DFT results

Compound & Symmetry & Case & Functional & Remark & Result \\
\hline
Co$_{12}$Hf$_2$Si$_7$ & No. 174 & $\mathrm{Vac_{Hf}}^{0}$ (18-fold site), 42-atom supercell, referenced to the pure elements & LDA & doubtful: it includes the strain energy of another functional's geometry & formation energy 4.85 eV \\
S$_4$SnV(110) slab & No. 74 & thickness t = 7.4 Å & PBEsol+DMFT & - & largest lasting moment of a d shell in the paramagnet 1.648 μB; largest instantaneous moment of a d shell 2.197 μB \\
Ga$_3$Ge$_2$PtSr$_3$(10$\bar{1}$0) slab & No. 189 & thickness t = 6.2 Å & HSE12s & - & calculated band gap 0.00 eV \\
S$_2$SmTl(11$\bar{2}$0) slab & No. 166 & thickness t = 4.1 Å & r²SCAN & - & magnetic moment 1.25 μB per atom \\